DFT results

At the harmonic transition-state theory on optB88-vdW//rev-vdW-DF2 level, the reaction Hf(NH)Br3* + H* → Hf(NH)Br2* + HBr* on Hf/N-terminated HfN(100) (remark: the same calculation in rev-vdW-DF2 missed its lab check on barriers; close to its periodic image, so may depend on the cell's size; freeing the products takes more than this barrier; the path's real top is probably higher; probably too high; only an estimate, as no saddle converged; a reactant or product has no intact minimum) shows a log10 of the forward rate constant in s⁻¹ (200 °C, per site at unit coverages) of -17.2, a log10 of the forward rate constant in s⁻¹ (300 °C, per site at unit coverages) of -11.6 and a log10 of the forward rate constant in s⁻¹ (400 °C, per site at unit coverages) of -7.7.